Calculated properties

HSE06 gives K3AsSe3 (P2_13, #198) a calculated band gap of 3.01 eV.
HSE06 predicts that ReO3Br (Pmn2_1, #31) has a calculated band gap of 2.03 eV.
r2SCAN predicts that Gd2CBr (R-3m) has a calculated band gap of 0.00 eV.
r2SCAN predicts that TlFe2As2 (Cmcm, #63) has a calculated band gap of 0.15 eV.
HSE06 gives NaRbO (P4/nmm, #129) a calculated band gap of 3.81 eV.
HSE06 gives Al2Ga3P5 (Cmc2_1, #36) a calculated band gap of 2.36 eV.
r2SCAN+rVV10 gives BeZnO2 (Pmc2_1, #26) a calculated band gap of 3.15 eV.
r2SCAN gives W2Ba3O9 (R-3c, #167) a calculated band gap of 3.93 eV.